Na4GeO4 (sodium orthogermanate) (P-1, no. 2) by r2SCAN + SOC → spin splitting ΔE_VB 0.00 meV, valence-band spin-splitting strength α_v 0.00 eV Å, conduction-band spin splitting Δ_c 0.00 meV, spin-splitting parameter α of the conduction band 0.00 eV Å